Compound, Case, Theory, Remark, Bader charge of the reacting Ru atom at the transition state [e], Bader charge of the reacting C atom at the transition state [e], Bader charge of the reacting H atom at the transition state [e]
pristine Ru(0001), "reaction Ru(dmbd)(CO)3 → C9H9O3Ru* + H* (by C-H scission; Ru(dmbd)(CO)3 = tricarbonyl(2,3-dimethylbutadiene)ruthenium) at a full inhibitor layer of acetylacetone (enol) (bound by Hacac → C5H7O2* + ½ H2; 2.5 per nm²), 1.57 nm² cell", r2SCAN+rVV10, an unconfirmed saddle; its electronic state is in doubt, 0.03, -0.05, -0.16